Formula; Case; Method; Remark; Result
amorphous Al2O3 with 7.2 OH/nm²; "reaction Ru(tmm)(CO)3 → Ru(tmm)(CO)2* + CO (Ru(tmm)(CO)3 = tricarbonyl(trimethylenemethane)ruthenium) at a full inhibitor layer of acetylacetone (enol) (bound by Hacac + OH* → C5H7O2* + H2O; 3.6 per nm²), 1.11 nm² cell"; rev-vdW-DF2//r2SCAN+rVV10; "not checked against measurements; a surface atom is drawn up, over an unknown barrier; one patch of a glass that a learned potential made; the slab has a lower form"; "reaction energy (from the separated reactants to the adsorbed products) 1.75 eV; reaction energy (from the separated reactants to the separated products) 1.77 eV"
the reaction NH2NH* → NH2* + NH* on Cu(111); -; optB88-vdW//rev-vdW-DF2; not checked against measurements; reaction energy (each species adsorbed separately) -0.63 eV